Simulation summary

r2SCAN predicts that a Si dangling bond back-bonded to three C atoms near the SiO₂/4H-SiC(112̄0) interface (0.8 Å into the 4H-SiC from interface 2, total charge 0, reaction: Si-H → bare Si + H in a nearby bond) (remark: one path at one site in one model; the bonds that change differ from those named; an end point may not be fully relaxed; a higher saddle may be missing; more than one step, with one saddle converged; the same calculation in HSE06 missed its lab check) has an E_a,fwd of 4.21 eV.
HISS gives the nitrogen dangling bond with two Si back-bond neighbors near the interface between nitrided SiO₂ and Si(001) (1.9 Å into the amorphous SiO2 from interface 2, total charge 0, reaction: N-H → bare N + H in a nearby bond) (remark: one path at one site in one model; not checked against measurements) an E_a,fwd of 4.16 eV, a reverse barrier of 1.08 eV and a ΔE = E_final − E_initial of 3.08 eV.